Q: What does r2SCAN ΔSCF give for an In atom (with a share of the trapped electrons; neighbours O at 2.16, 2.26, 2.26 and 2.37 Å; H at 2.21 Å; nearest metal In at 2.77 Å; 1.86 Å from the defect) at an O vacancy holding one H (charge -1; as H on metal; the missing O was bonded to 4 In; nearest metals In at 1.9 Å, In at 2.0 Å, In at 2.3 Å, In at 2.9 Å and Zn at 3.7 Å) in a-In-Zn-O (cation ratio In:Zn = 5:1) (remark: not checked against measurements; a learned potential made the glass; it may ionize in a larger cell; metals trap two of the electrons, and in HSE06 such forms are almost never as stable as charge +1; without the cell's charged background, about 0.2 eV higher per unit of positive charge)?
A: The XPS chemical shift ΔEb of the In 3d level relative to its mean in the defect-free film is -0.20 eV.